DFT results

## SrBeF4 (strontium fluoroberyllate) in P21/c, #14, gallium-for-beryllium substitution (GaBe), sublattice concentration 1/8
LC-ωPBE results
remark: doubtful
theoretical widest gap near the Fermi level: 8.143 eV

## YSc5AlN7 in Cm, #8, oxygen-for-nitrogen substitution (ON) (site 2 of 7), sublattice concentration 1/14
HSE06 results
theoretical widest gap near the Fermi level: 1.206 eV
theoretical gap between filled and empty levels: 0.000 eV

## ZnSO4 in Pnma, As substituting for O (site 2 of 3), 6.25% As
SCAN0 results
remark: doubtful
theoretical widest gap near the Fermi level: 3.139 eV

## ceria (cerium dioxide) in Fm-3m, #225, neutral oxygen-site vacancy (VO), 48-atom supercell
PBEsol results
theoretical widest gap near the Fermi level: 2.081 eV
theoretical gap between filled and empty levels: 0.000 eV
expt.: undoped CeO2 (Fm-3m): band gap 3.19 eV